Calculated properties

At the r2SCAN level, cubic ZrCo₂ (Fd3̄m) (ε_biax = +0.5% in the (001) plane) shows a density of states within about 0.2 eV of the Fermi level of 1.221 states/eV per atom, an energy relative to the unstrained cell of 0.654 meV/atom and a mean in-plane stress, positive in tension of 1.499 GPa.
At the SevenNet-l3i5 (machine-learned potential) level, trigonal In₂AlSb₃ (P3̄m1) shows a volume of 27 Å³ per atom.
According to PBE, AgCuBr2 (R3m) (+1.5% uniaxial strain along [0001]) has a lattice constant a of 4.150 Å, a lattice constant c of 21.75 Å, a density of 5.085 g/cm³, a mean distance to the nearest neighbour of 2.534 Å, a shortest distance from Ag to its first shell of neighbours of 2.687 Å and a longest distance from Ag to its first shell of neighbours of 2.731 Å.
According to PET-MAD-S 1.6 (machine-learned potential), trigonal PdPtSbCd (P3m1) (remark: without LO-TO splitting) has a top optical phonon of 178 cm⁻¹.
According to SevenNet-0 (machine-learned potential), rhombohedral Al₇PAs₆ (R3m) has an energy of formation of -0.5 eV per atom.
According to PBEsol, rhombohedral AlInO₃ (R3c) has an energy of formation of -2.4 eV per atom.
According to optB88-vdW, CoPd3Si4 (Pm) (on the lattice of CoNi3Si4) has a density of states within about 0.2 eV of the Fermi level of 0.230 states/eV per atom.
At the SevenNet-0 (machine-learned potential) level, SrCaTi2O6 (Fm-3m) shows an energy of formation of -3.2 eV per atom.
At the HSE06@PBE level, trigonal MgZn₂Te₃ (P3m1) (ε_biax = -0.8% in the (112̄0) plane) shows a calculated band gap of 2.1 eV.
According to PBE, trigonal Pb₂SnSe₃ (P3̄m1) has a lowest optical phonon at the zone centre (negative if imaginary) of -26.74 cm⁻¹.
At the PBE level, orthorhombic ordered PbS₀.₂₅Se₀.₂₅Te₀.₅ (Pmm2) (ε_biax = -0.8% in the (001) plane) shows a longest distance from S to its first shell of neighbours of 3.175 Å and a strain normal to the (001) plane of 0.600 %.
At the PET-MAD-S 1.6 (machine-learned potential) level, trigonal Sc₂GaN₃ (P3̄m1) shows a bulk modulus of 219 GPa.